Compound & Symmetry & Functional & V_atom (MLIP) [Å³/atom] & E_f (MLIP) [eV atom⁻¹] & Energy relative to competing phases (MLIP) [meV/atom] \\
\hline
As2O2S & #31 & the learned potential PET-MAD, at its own relaxed structure and not DFT's & 20.42 & -0.885 & 59 \\